DFT results

| Crystal | Symmetry | Case | Functional | Remark | Result |
|---|---|---|---|---|---|
| ordered Ga0.875Al0.125P | Pm, monoclinic | neutral vacancy on the gallium sublattice (site 3 of 5), supercell of 32 atoms | LDA | doubtful: the moment doesn't fit the electron count, so bands are partly filled on this k-mesh | net magnetic moment of the simulation cell (spin only) 1.521 μB; maximum atom-resolved spin moment 0.442 μB |
| ordered Hf0.5Ti0.5O2 | P-421m, tetragonal | chlorine atom occupying an oxygen lattice site (next to 2 Hf and 1 Ti), 1/16 substitution | PBEsol | - | net magnetic moment of the simulation cell (spin only) 1 μB; maximum atom-resolved spin moment 0.237 μB |
| Na2YTlBr6 | R3, rhombohedral | lead atom occupying a thallium lattice site, 1/4 substitution | optB88-vdW | - | net magnetic moment of the simulation cell (spin only) 0.999 μB; maximum atom-resolved spin moment 0.325 μB |
| zircon-type ScVO4 | I41/amd, tetragonal | iron atom occupying a vanadium lattice site, dopant: Fe, 25% | LDA | - | net magnetic moment of the simulation cell (spin only) 3 μB; maximum atom-resolved spin moment 2.059 μB |
| ScBi2InO6 | R3, rhombohedral | lead atom occupying a bismuth lattice site (site 2 of 2), 1/8 substitution | mTASK | - | net magnetic moment of the simulation cell (spin only) 1 μB; maximum atom-resolved spin moment 0.211 μB |
| ScVCr2O6 | R3, rhombohedral | neutral hydrogen interstitial defect, supercell of 40 atoms | BEEF-vdW | - | net magnetic moment of the simulation cell (spin only) 15 μB; maximum atom-resolved spin moment 2.713 μB |
| CoI3 | C2/m, monoclinic | neutral vacancy on the iodine sublattice (site 1 of 2), supercell of 32 atoms | r2SCAN+rVV10 | - | net magnetic moment of the simulation cell (spin only) 3 μB; maximum atom-resolved spin moment 1.461 μB |
| MgAl2O4 | Cmcm, orthorhombic | sodium atom occupying an aluminum lattice site, dopant: Na, 25% | MS1 | - | net magnetic moment of the simulation cell (spin only) 2 μB; maximum atom-resolved spin moment 0.579 μB |
| Cs2NaInH6 | Fm-3m, cubic | strontium atom occupying a cesium lattice site, 1/8 substitution | r2SCAN | doubtful | net magnetic moment of the simulation cell (spin only) 0.249 μB; maximum atom-resolved spin moment 0.007 μB |
| ilmenite-type ZnGeO3 | - | nickel atom occupying a zinc lattice site, 1/8 substitution | PBEsol+U | - | net magnetic moment of the simulation cell (spin only) 1.999 μB; maximum atom-resolved spin moment 1.800 μB |
| GaPSe4 | P-42c, tetragonal | chlorine atom occupying a selenium lattice site, 1/32 substitution | rVV10 | - | net magnetic moment of the simulation cell (spin only) 1 μB; maximum atom-resolved spin moment 0.208 μB |
| LiSr4Fe3O12 | Im-3m | neutral O vacancy (next to 1 Fe), 40-atom cell | PBEsol | doubtful | net magnetic moment of the simulation cell (spin only) 20.01 μB |
| CrPS4 | C2/m, monoclinic | germanium atom occupying a phosphorus lattice site, 1/6 substitution | rVV10 | - | net magnetic moment of the simulation cell (spin only) 17 μB; maximum atom-resolved spin moment 2.700 μB |
| Ag2GaAlO4 | I-4, tetragonal | zinc atom occupying a gallium lattice site, 1/4 substitution | r2SCAN+rVV10 | - | net magnetic moment of the simulation cell (spin only) 1 μB; maximum atom-resolved spin moment 0.095 μB |
| ilmenite-type ZnSiO3 | R-3, rhombohedral | boron atom occupying a silicon lattice site, 1/8 substitution | BEEF-vdW | - | net magnetic moment of the simulation cell (spin only) 0.999 μB; maximum atom-resolved spin moment 0.194 μB |
| Ca4IrO6 | R-3c, rhombohedral | silver atom occupying an iridium lattice site, 1/4 substitution | r2SCAN+rVV10 | doubtful: the cell isn't fully relaxed | net magnetic moment of the simulation cell (spin only) 2 μB; maximum atom-resolved spin moment 0.681 μB |
| In2Ge2O7 | Fd-3m | Ni substituting for In, 1 in 8 | PBEsol | - | net magnetic moment of the simulation cell (spin only) 3 μB; maximum atom-resolved spin moment 1.783 μB |
| rutile SnO2 | - | rhodium atom occupying a tin lattice site, 1/16 substitution | PBEsol | - | net magnetic moment of the simulation cell (spin only) 1 μB; maximum atom-resolved spin moment 0.524 μB |
| Zr2N2Se | P63/mmc | Si substituting for N, 1 in 16 | HSE06 | doubtful | net magnetic moment of the simulation cell (spin only) 1 μB |
| K2PtCl6-type K2RuBr6 | - | chlorine atom occupying a bromine lattice site, 1/24 substitution | HSE06 | - | net magnetic moment of the simulation cell (spin only) 8 μB; maximum atom-resolved spin moment 1.679 μB |
| TlHgInCl6 | P312, trigonal | neutral native chlorine interstitial, supercell of 27 atoms | TASK | - | net magnetic moment of the simulation cell (spin only) 1 μB; maximum atom-resolved spin moment 0.534 μB |
| ramsdellite TiO2 | Pnma | Re substituting for Ti, 1 in 8 | LDA | - | net magnetic moment of the simulation cell (spin only) 3.001 μB; maximum atom-resolved spin moment 1.972 μB |
| Ag4TeO4S | P213, cubic | carbon atom occupying a sulfur lattice site, 1/4 substitution | r2SCAN | doubtful: the moment doesn't fit the electron count, so bands are partly filled on this k-mesh | net magnetic moment of the simulation cell (spin only) 1.821 μB; maximum atom-resolved spin moment 0.185 μB |
| geikielite (MgTiO3) | R-3 | Fe substituting for Ti, 1 in 8 | r2SCAN | doubtful: the run may have ended in a false, metastable or unconverged electronic or spin state | net magnetic moment of the simulation cell (spin only) 4 μB; maximum atom-resolved spin moment 3.334 μB |
| rock-salt SrO | Fm-3m | W substituting for Sr, 1 in 16 | PBEsol+SOC | - | net magnetic moment of the simulation cell (spin only) 1.94 μB; maximum atom-resolved spin moment 1.553 μB; max. abs. orbital moment on a single atom 0.102 μB |
| MgNi4O8 | R-3m, rhombohedral | sulfur atom occupying an oxygen lattice site (3-fold site), 1/16 substitution | PBEsol | not the ground state | net magnetic moment of the simulation cell (spin only) 3.911 μB; maximum atom-resolved spin moment 1.523 μB |
| 2H-CuAlO2 | P63/mmc | Te substituting for Cu, 1 in 8 | mBJ | doubtful | net magnetic moment of the simulation cell (spin only) 0.125 μB; maximum atom-resolved spin moment 0.032 μB |
| BaUO4 | Pbcm, orthorhombic | neutral vacancy on the oxygen sublattice (site 2 of 3), supercell of 24 atoms | SOGGA11 | - | net magnetic moment of the simulation cell (spin only) 2.001 μB; maximum atom-resolved spin moment 0.617 μB |
| NbSe2IBr | P-1, triclinic | sulfur atom occupying an iodine lattice site, 1/6 substitution | PBEsol | - | net magnetic moment of the simulation cell (spin only) 1 μB; maximum atom-resolved spin moment 0.502 μB |
| Ba3ScRu2O9 | P-3m1, trigonal | lanthanum atom occupying a barium lattice site (site 1 of 2), 1/6 substitution | HSE06 | - | net magnetic moment of the simulation cell (spin only) 1 μB; maximum atom-resolved spin moment 1.929 μB |
| delafossite CuGaO2 | - | tellurium atom occupying a copper lattice site, dopant: Te, 14.3% | mBJ | - | net magnetic moment of the simulation cell (spin only) 1 μB; maximum atom-resolved spin moment 0.168 μB |
| Co | Fm-3m, cubic | substitutional silicon impurity, 1/27 substitution | PBEsol | doubtful | net magnetic moment of the simulation cell (spin only) 40.22 μB |